Calculated properties

With transition-state theory on r2SCAN+rVV10, we obtain for the reaction Mg-O + H2 → Mg-H + H-O of one molecule with one Mg-O bond in a-MgSiO3 (one typical site: 2.03 Å bond, attacked Mg with 5 O neighbors, leaving O with 1 Si and 2 Mg neighbors, angles to the bond 121° and 124°) (remark: not checked against measurements; a learned potential made the glass; other bonds change too; may be several orders of magnitude too high; the search is unsure in glasses with a metal; no tunnelling or back reaction) a log10 of the rate constant in s⁻¹ (once the molecule is beside the bond, 25 °C) of -19.8 and a log10 of the rate per bond in s⁻¹ (in equilibrium with the gas at 1 bar, 25 °C) of -33.1.

With rev-vdW-DF2 + harmonic transition-state theory, we obtain for inward diffusion of H at the W(100) surface (1.2 H atoms/nm², from its most stable site up to 2.15 Å deep to that 2.15 to 4.3 Å deep, no tunneling) (remark: this method missed its lab check) a log10 of the rate constant in s⁻¹ (200 °C) of 8.9, a log10 of the rate constant in s⁻¹ (300 °C) of 9.7 and a log10 of the rate constant in s⁻¹ (400 °C) of 10.2.